First-principles data

Compound & Space group & Functional & Result \\
\hline
C₁₅H₈Cl₅NO & P1̄, no. 2 & r2SCAN+rVV10 & field gradient Vzz (O) 17.2 ×10²¹ V/m²; field gradient's asymmetry (O) 0.73; quadrupole coupling size (O) 10.7 MHz; highest NQR line (O) 2.95 MHz; field gradient Vzz (N) -8.12 ×10²¹ V/m²; field gradient's asymmetry (N) 0.09 \\
ordered Hf₀.₅Zr₄.₅In & P4/mmm, no. 123 & r2SCAN & field gradient Vzz (Hf) -10.5 ×10²¹ V/m²; field gradient's asymmetry (Hf) 0.00; quadrupole coupling size (Hf) 855 MHz; highest NQR line (Hf) 183 MHz; field gradient Vzz (In) 2.58 ×10²¹ V/m²; field gradient's asymmetry (In) 0.00 \\
SrRh₂Sn₂ & I4/mmm, no. 139 & r2SCAN & field gradient Vzz (Sr) -4.31 ×10²¹ V/m²; field gradient's asymmetry (Sr) 0.00; quadrupole coupling size (Sr) 31.8 MHz; highest NQR line (Sr) 5.30 MHz; field gradient Vzz (Rh) -1.68 ×10²¹ V/m²; field gradient's asymmetry (Rh) 0.00 \\
V12GaSi3 & Pmmm & r2SCAN & field gradient Vzz (Ga) -0.85 ×10²¹ V/m²; field gradient's asymmetry (Ga) 0.99; quadrupole coupling size (Ga) 3.52 MHz; highest NQR line (Ga) 2.03 MHz \\
SrAgF4 & I41/a & r2SCAN & field gradient Vzz (Ag) -9.22 ×10²¹ V/m²; field gradient's asymmetry (Ag) 0.00; field gradient Vzz (Sr) 0.23 ×10²¹ V/m²; field gradient's asymmetry (Sr) 0.00; quadrupole coupling size (Sr) 1.73 MHz; highest NQR line (Sr) 0.288 MHz \\
Y₃Zn₃Ga₂ & Cmcm, no. 63 & r2SCAN & field gradient Vzz (Ga) 3.61 ×10²¹ V/m²; field gradient's asymmetry (Ga) 0.02; quadrupole coupling size (Ga) 14.9 MHz; highest NQR line (Ga) 7.47 MHz \\
Sc₂VO₅ & Pna2₁, no. 33 & r2SCAN+U & field gradient Vzz (V) 5.44 ×10²¹ V/m²; field gradient's asymmetry (V) 0.18; quadrupole coupling size (V) 6.84 MHz; highest NQR line (V) 1.46 MHz \\
MgNi2TeO6 & P21/c & r2SCAN+U & field gradient Vzz (Mg) -3.31 ×10²¹ V/m²; field gradient's asymmetry (Mg) 0.84; quadrupole coupling size (Mg) 15.9 MHz; highest NQR line (Mg) 4.32 MHz; field gradient Vzz (Ni) -4.13 ×10²¹ V/m²; field gradient's asymmetry (Ni) 0.61 \\
cubic Cu₃As & - & r2SCAN & field gradient Vzz (Cu) 1.76 ×10²¹ V/m²; field gradient's asymmetry (Cu) 0.64; quadrupole coupling size (Cu) 9.36 MHz; highest NQR line (Cu) 4.99 MHz; field gradient Vzz (As) 5.25 ×10²¹ V/m²; field gradient's asymmetry (As) 0.00 \\
Y₈GaAl₂ & C2/m, no. 12 & r2SCAN & field gradient Vzz (Al) 1.17 ×10²¹ V/m²; field gradient's asymmetry (Al) 0.58; quadrupole coupling size (Al) 4.16 MHz; highest NQR line (Al) 1.18 MHz \\
La₂MgRh₃Sn₄ & P4̄m2, no. 115 & r2SCAN & field gradient Vzz (La) 6.78 ×10²¹ V/m²; field gradient's asymmetry (La) 0.20; quadrupole coupling size (La) 33.8 MHz; highest NQR line (La) 7.20 MHz; field gradient Vzz (Mg) -0.02 ×10²¹ V/m² \\
Ta₂OTe₄Br₁₀ & P1̄, no. 2 & r2SCAN+rVV10 & field gradient Vzz (Ta) -17.0 ×10²¹ V/m²; field gradient's asymmetry (Ta) 0.54; quadrupole coupling size (Ta) 1305 MHz; highest NQR line (Ta) 271 MHz; field gradient Vzz (O) 1.44 ×10²¹ V/m²; field gradient's asymmetry (O) 0.56 \\
KMnSbI₆ & P312, no. 149 & r2SCAN+U+rVV10 & field gradient Vzz (I) 31.9 ×10²¹ V/m²; field gradient's asymmetry (I) 0.95; quadrupole coupling size (I) 531 MHz; highest NQR line (I) 142 MHz \\
Cs₃BiU₂S₉ & P3̄m1, no. 164 & r2SCAN+rVV10 & field gradient Vzz (Bi) 0.62 ×10²¹ V/m²; field gradient's asymmetry (Bi) 0.00; quadrupole coupling size (Bi) 6.28 MHz; highest NQR line (Bi) 1.05 MHz \\
maldonite (Au₂Bi) & - & r2SCAN & field gradient Vzz (Bi) 0.00 ×10²¹ V/m² \\
ScPtP & P6̄2m, no. 189 & r2SCAN & field gradient Vzz (Sc) -1.82 ×10²¹ V/m²; field gradient's asymmetry (Sc) 0.87; quadrupole coupling size (Sc) 9.66 MHz; highest NQR line (Sc) 1.90 MHz \\
BaY2Ni4Ga2 & C2/m & r2SCAN & field gradient Vzz (Ba) -13.8 ×10²¹ V/m²; field gradient's asymmetry (Ba) 0.03; quadrupole coupling size (Ba) 78.7 MHz; highest NQR line (Ba) 39.3 MHz; field gradient Vzz (Y) -6.73 ×10²¹ V/m²; field gradient's asymmetry (Y) 0.99 \\
Li4FeO4 & P-1 & r2SCAN+U & field gradient Vzz (Fe) 4.26 ×10²¹ V/m²; field gradient's asymmetry (Fe) 0.67 \\
Ba₃Ca₂Sb₄ & C2/m, no. 12 & r2SCAN+rVV10 & field gradient Vzz (Ca) -1.78 ×10²¹ V/m²; field gradient's asymmetry (Ca) 0.61; quadrupole coupling size (Ca) 1.76 MHz; highest NQR line (Ca) 0.363 MHz \\
ScHf₂Rh₅ & Pbam, no. 55 & r2SCAN & field gradient Vzz (Sc) -1.42 ×10²¹ V/m²; field gradient's asymmetry (Sc) 0.54; quadrupole coupling size (Sc) 7.55 MHz; highest NQR line (Sc) 1.57 MHz; field gradient Vzz (Hf) -2.42 ×10²¹ V/m²; field gradient's asymmetry (Hf) 0.59 \\
BaPt₂Ge₂ & Cmcm, no. 63 & r2SCAN & field gradient Vzz (Ba) -13.0 ×10²¹ V/m²; field gradient's asymmetry (Ba) 0.70; quadrupole coupling size (Ba) 74.4 MHz; highest NQR line (Ba) 40.1 MHz; field gradient Vzz (Ge) 9.28 ×10²¹ V/m²; field gradient's asymmetry (Ge) 0.11 \\
MgCl2·2H2O & C2/m & r2SCAN+rVV10 & field gradient Vzz (Mg) -2.26 ×10²¹ V/m²; field gradient's asymmetry (Mg) 0.21; quadrupole coupling size (Mg) 10.9 MHz; highest NQR line (Mg) 3.24 MHz; field gradient Vzz (O) -15.5 ×10²¹ V/m²; field gradient's asymmetry (O) 0.67 \\
PuCdPN & R-3m & r2SCAN & field gradient Vzz (Cd) 10.4 ×10²¹ V/m²; field gradient's asymmetry (Cd) 0.00; field gradient Vzz (P) 3.07 ×10²¹ V/m²; field gradient's asymmetry (P) 0.00; field gradient Vzz (N) -2.81 ×10²¹ V/m²; field gradient's asymmetry (N) 0.00 \\
CaAuO₂ & C2/m, no. 12 & r2SCAN & field gradient Vzz (Ca) 2.73 ×10²¹ V/m²; field gradient's asymmetry (Ca) 0.72; quadrupole coupling size (Ca) 2.69 MHz; highest NQR line (Ca) 0.546 MHz \\